1. terminal O atom attached to only one Hf near the a-HfO2/monolayer WSe2 heterointerface, 1.3 Å into the amorphous HfO2 from interface 1: HSE06+D3(BJ) (remark: one site in one model; a metastable level; this method missed its lab check; includes rebonding) vertical level above valence band of monolayer WSe2 (charge +1 to 0) 1.43 eV, Franck-Condon relaxation energy in charge state 0 after the vertical transition from +1 1.09 eV, mass-weighted displacement ΔQ between charge states +1 and 0 31.6 amu^½ Å